Calculations on an In atom (neighbours O at 2.06, 2.17, 2.18 and 2.31 Å; nearest metal Zn at 3.01 Å; 2.12 Å from the defect) with the most spin in its sphere at an O vacancy (charge +1; the missing O was bonded to 3 In and 1 Zn; nearest metals Zn at 2.0 Å, In at 2.1 Å, In at 2.5 Å, In at 3.0 Å and Zn at 3.6 Å) in amorphous InGaZnO_x (In/Ga/Zn molar ratio 4/2/3) with LAK on r2SCAN geometries (remark: a learned potential made the glass; it may ionize in a larger cell; this form is never the stable one in HSE06) yield a s-projected atomic spin population (PAW sphere) of 0.083 electrons, a n$_p$↑ − n$_p$↓ within the atomic PAW sphere of 0.048 electrons and a d spin density integrated over the atom's PAW sphere of 0.007 electrons.
Calculations on the reaction H* → H(g) (desorption of a radical) at a surface Ga atom on otherwise clean GaSb(110) (a neighbouring Sb bears nothing, 1.58 nm² cell) with r2SCAN+rVV10 (remark: not checked against measurements) yield a desorption energy (E$_{des}$) of 1.82 eV.
With rev-vdW-DF2, we obtain for AlH(CH$_3$)$_2$Cl(ads) → AlH(CH$_3$)$_2$(ads) + Cl(ads) on Al-terminated γ-TiAl(110) (remark: this method puts whole depositions too far uphill; a bond is so stretched that an adsorbate may be little more than its pieces) a reaction energy E$_{rxn}$, non-interacting separate adsorbates of 0.12 eV.
With ωB97M-V/C-PCM//B3LYP-D4, we obtain for the aqueous reaction H2O + SiH2(OH)(SnH3) → SiH2(OH)2 + SnH4 (undissociated molecules at 1 mol/L in pure water, no explicit solvent) (remark: checked against only a few measurements) a ΔG$_{rxn}$ at 25 °C of -100.8 kJ/mol.
Calculations on SiMe3(NHSiMe3) adsorbed on bare θ-TaN(0001), ending in Ta (coverage 1.12 per nm², reacted: split into Si2C5H16N (on Ta), CH2 (on Ta) and H (on Ta), 1 Si-C and 1 C-H bonds opened) with r2SCAN+rVV10 (remark: this method missed its lab check; the surface is metastable, as it has a lower form; other products may be lower) yield an E$_{ads}$ for reactive adsorption from the gas phase (negative if exothermic) of -4.94 eV.
With PBEsol on r2SCAN geometries, we obtain for the model's 5 Pt atoms bonded to nine Pt in the electrode in a stack of amorphous ZrO2 between Pt(111) electrodes (remark: atoms' shifts narrowly missed their lab check; one small model of the interface) a mean initial-state Pt 4f binding energy shift relative to the electrode-interior average of -0.40 eV, a lower end of the range of initial-state Pt 4f XPS shifts relative to the mean line within the electrode of -0.45 eV and a maximum initial-state Pt 4f core-level shift relative to the mean line inside the electrode of -0.34 eV.
With B3LYP-D4/C-PCM, we obtain for the first transition state of Si-O bond breaking in the aqueous etching of SiO$_2$ by HCl (modeled with the SiF$_3$-OSiH$_3$ cluster) (3 further explicit waters, etchant at 1 mol/L, its parts already together, associative path; at this point: Si-O forms) a distance between the central Si and the leaving O of 1.595 Å, an imaginary-mode frequency ν$_i$ (magnitude) of 150 cm^-1, an interatomic distance r(Si-O) for the developing bond of 2.197 Å and a ∠(incoming group···central atom–leaving group) of 87 degrees.
Calculations on the surface reaction AlH(CH$_3$)$_2$Cl(ads) + Ir(CO)$_3$(ads) → Ir(CH$_3$)(CO)$_3$(ads) + AlH(CH$_3$)Cl(ads) on Al/Ir-terminated IrAl(110) with RPBE//rev-vdW-DF2 (remark: a bond is so stretched that an adsorbate may be little more than its pieces) yield a reaction barrier referenced to the separately adsorbed reactants of 1.64 eV.